Q: What does HSE06 (relaxed in HSE06) give for interstitial H in amorphous In-Ga oxide (In:Ga = 1:1) (remark: a learned potential made the glass; not checked against measurements; the RPA puts such levels lower in energy)?
A: The site-to-site spread (1σ) in the (+1/-1) defect level with only the hydride included in charge state -1 is 0.15 eV.

Q: What does HSE06 (relaxed in HSE06) give for O-site N in amorphous In-Ga mixed oxide ([In]:[Ga] = 3:1) (remark: a learned potential made the glass; not checked against measurements, and a related check on crystals missed)?
A: The standard deviation over sites of the Fermi level at which charge states +1 and -1 have equal formation energy is 0.23 eV, the standard deviation over sites of the Fermi level at which charge states +1 and 0 have equal formation energy is 0.30 eV, the standard deviation over sites of the Fermi level at which charge states 0 and -1 have equal formation energy is 0.39 eV, the std. dev. among sites of the +1/-1 transition energy level w.r.t. the VBM is 0.26 eV, the std. dev. among sites of the +1/0 transition energy level w.r.t. the VBM is 0.33 eV and the std. dev. among sites of the 0/-1 transition energy level w.r.t. the VBM is 0.40 eV.

Q: What does HSE give for an O vacancy occupied by a single H atom in amorphous In-Ga-Zn-O (In:Ga:Zn = 5:1:6) (remark: a learned potential made the glass; not checked against measurements; the RPA puts such levels lower in energy; leaves out sites that trap nothing; some of its traps are shallow in r2SCAN, and may ionise in a larger cell)?
A: The standard deviation over sites of the Fermi level at which charge states +1 and -1 have equal formation energy is 0.32 eV and the transition energy E(+1/-1), standard deviation over sites, after any downhill jump in each charge state is 0.31 eV.

Q: What does HSE06 (relaxed in HSE06) give for hydrogen interstitial defect in amorphous In-Ga-Zn oxide of metal composition In:Ga:Zn = 2:1:1 (remark: a learned potential made the glass; not checked against measurements; the RPA puts such levels lower in energy)?
A: The site-to-site spread (1σ) in the (+1/-1) defect level with only the hydride included in charge state -1 is 0.17 eV.

Q: What does HSE06 (relaxed in HSE06) give for substitutional hydrogen on an oxygen site (H_O) in amorphous In<sub>2</sub>O<sub>3</sub> (remark: a learned potential made the glass; not checked against measurements; the RPA puts such levels lower in energy; only 7 of 21 sites gave a value; leaves out sites that trap nothing; some of its traps are shallow in r2SCAN, and may ionise in a larger cell)?
A: The standard deviation over sites of the Fermi level at which charge states +1 and -1 have equal formation energy is 0.13 eV and the transition energy E(+1/-1), standard deviation over sites, after any downhill jump in each charge state is 0.17 eV.

Q: What does HSE06 (relaxed in HSE06) give for an H-occupied O vacancy in amorphous Ga-Zn oxide with Ga:Zn = 5:1 (remark: a learned potential made the glass; not checked against measurements; the RPA puts such levels lower in energy)?
A: The standard deviation over sites of the Fermi level at which charge states +1 and -1 have equal formation energy is 0.27 eV and the transition energy E(+1/-1), standard deviation over sites, after any downhill jump in each charge state is 0.22 eV.

Q: What does HSE give for one N atom replacing one O atom in amorphous In-Ga-Zn oxide (In:Ga:Zn atomic ratio 1:1:2) (remark: a learned potential made the glass; not checked against measurements, and a related check on crystals missed)?
A: The standard deviation over sites of the Fermi level at which charge states +1 and -1 have equal formation energy is 0.34 eV and the std. dev. among sites of the +1/-1 transition energy level w.r.t. the VBM is 0.33 eV.

Task: estimate the HISS result for amorphous indium gallium oxide (In:Ga = 1:5 in atomic ratio) with interstitial hydrogen (remark: a learned potential made the glass; not checked against measurements).
Answer: site-to-site spread (1σ) in the (+1/-1) defect level with only the hydride included in charge state -1 0.21 eV

Q: What does r²SCAN give for vacant O site in amorphous Ga–Zn oxide (Ga:Zn = 1:1) (remark: a learned potential made the glass; not checked against measurements; the RPA puts such levels lower in energy)?
A: The standard deviation over sites of the Fermi level at which charge states +2 and 0 have equal formation energy is 0.41 eV, the transition energy E(+2/0), standard deviation over sites, after any downhill jump in each charge state is 0.33 eV and the σ<sub>sites</sub> of the +2/0 transition level, both charges at a single site is 0.34 eV.

Task: estimate the DD-PBE0 result for an O vacancy holding one H in amorphous In-Zn oxide (In:Zn = 5:1) (remark: a learned potential made the glass; not checked against measurements; leaves out sites that trap nothing; some of its traps are shallow in r2SCAN, and may ionise in a larger cell).
Answer: standard deviation over sites of the Fermi level at which charge states +1 and -1 have equal formation energy 0.30 eV and transition energy E(+1/-1), standard deviation over sites, after any downhill jump in each charge state 0.23 eV

Q: What does HSE06 (relaxed in HSE06) give for interstitial O in amorphous In-Ga-Zn oxide (In:Ga:Zn = 1:1:4) (remark: a learned potential made the glass; not checked against measurements, and a related check on crystals missed)?
A: The standard deviation over sites of the Fermi level at which charge states 0 and -2 have equal formation energy is 0.26 eV, the standard deviation over sites of the Fermi level at which charge states 0 and -1 have equal formation energy is 0.35 eV, the std. dev. among sites of the 0/-2 transition energy level w.r.t. the VBM is 0.25 eV, the std. dev. among sites of the 0/-1 transition energy level w.r.t. the VBM is 0.34 eV, the standard deviation over sites of the Fermi level at which charge states -1 and -2 have equal formation energy is 0.27 eV and the std. dev. among sites of the -1/-2 transition energy level w.r.t. the VBM is 0.28 eV.

Task: estimate the DD-PBE0 result for vacant O site in amorphous In–Zn oxide (In:Zn = 1:2) (remark: a learned potential made the glass; not checked against measurements; leaves out sites that trap nothing; some of its traps are shallow in r2SCAN, and may ionise in a larger cell).
Answer: standard deviation over sites of the Fermi level at which charge states +2 and 0 have equal formation energy 0.37 eV, transition energy E(+2/0), standard deviation over sites, after any downhill jump in each charge state 0.30 eV and σ<sub>sites</sub> of the +2/0 transition level, both charges at a single site 0.44 eV